1. SrPt₂Au₃ in P6/mmm: DFT (r2SCAN) electronic density of states N(EF) with SO coupling 0.43 per eV per atom
2. BaRu(BO₃)₂ in R3̄c, 99Ru Mössbauer spectrum: DFT (r2SCAN) Ru Mössbauer isomer shift with respect to ruthenium metal -0.30 mm/s, Ru quadrupole coupling constant -1.63 mm/s, electric field gradient Vzz at Ru -21.0 ×10²¹ V/m², Ru quadrupolar asymmetry parameter ηQ 0.00
3. CrMoF₆ in R3̄: r²SCAN+U me* (DOS) 6.1 m_e, effective DOS Nc (T = 300 K) 3.8e+20 cm^-3, E(next same-spin CB) − E(lowest CB) 0.00 eV, separation between Ec↑ and Ec↓ 0.74 eV, effective mass (holes) 12 m_e, hole density-of-states effective mass 14 m_e
4. K₃CuH₄ in Pmmn: r²SCAN shifted to the HSE06 gap n∞ 1.82, electronic contribution to the dielectric constant 3.32, RI at 589 nm 1.90, birefringence in the long-wavelength limit 0.031, birefringence Δn at 589 nm 0.046, Abbe number (νd) 13
5. K₂Fe(CO₃)₂ in C2/m: r²SCAN+U calculated minimum vertical gap between the valence and conduction bands 3.13 eV
6. K6SrO4 in P63mc: DFT (r2SCAN) mean Bader effective charge QB of K 0.78 e, mean Bader effective charge QB of Sr 1.44 e, mean Bader effective charge QB of O -1.52 e
7. C₂₆H₂₂N₄O₄ in P1̄: r²SCAN+rVV10 me* (DOS) 6.8 m_e, effective DOS Nc (T = 300 K) 4.5e+20 cm^-3, E_CB2 − E_CB1 1.05 eV, effective mass (holes) 0.89 m_e, hole density-of-states effective mass 2.1 m_e, effective valence band density of states (300 K) 7.8e+19 cm^-3
8. La₄IrZn in F4̄3m: DFT (r2SCAN) reflectance at 450 nm 51 %, reflectance at 550 nm 67 %, reflectance at 633 nm 68 %, reflectance at 650 nm 68 %